Calculated properties

We ran r2SCAN+rVV10 on CdLi2SnTe4 (I-42m) and found that its total magnetic moment per atom is 0.00 μB per atom.
We ran r²SCAN on C3Mo2Zr (P63/mmc) and found that its total magnetic moment per atom is 0.00 μB per atom.
When Co7W (P-6m2) is calculated with r²SCAN, the total magnetic moment per atom is 1.10 μB per atom.
We ran r²SCAN on Ba3La2Sb3 (P63/mcm) and found that its total magnetic moment per atom is 0.00 μB per atom.
We ran r²SCAN on AlMn8N16Si7 (P-4) and found that its total magnetic moment per atom is 0.00 μB per atom.
We ran r²SCAN on Mg3O12S2Se (Cmcm) and found that its total magnetic moment per atom is 0.00 μB per atom.
We ran r2SCAN+rVV10 on GeO4RbY (Pnma) and found that its total magnetic moment per atom is 0.00 μB per atom.
We ran HSE on IIn (Fm-3m) and found that its total magnetic moment per atom is 0.00 μB per atom.
We ran r²SCAN on Ca3MgSnTe5 (R3m) and found that its total magnetic moment per atom is 0.00 μB per atom.
We ran HSE on LiPSr (P4/nmm) and found that its total magnetic moment per atom is 0.00 μB per atom.
When O8S2Sn (Pc) is calculated with HSE, the total magnetic moment per atom is 0.00 μB per atom.
We ran r²SCAN on PdRe4Ti3V2 (P4/mmm) and found that its total magnetic moment per atom is 0.00 μB per atom.
When Ba7BiRh2 (Cmc21) is calculated with r2SCAN+rVV10 (remark: the magnetic order is undecided), the total magnetic moment per atom is 0.04 μB per atom.
We ran r2SCAN+U on F4H10Ni12O16Zn (Cm) (remark: the magnetic order is undecided) and found that its total magnetic moment per atom is 0.09 μB per atom.
We ran r²SCAN on spinel In2O4Zn (Fd-3m) and found that its total magnetic moment per atom is 0.00 μB per atom.
When As4Ba4O3Zn5 (I-4m2) is calculated with r2SCAN+rVV10, the total magnetic moment per atom is 0.00 μB per atom.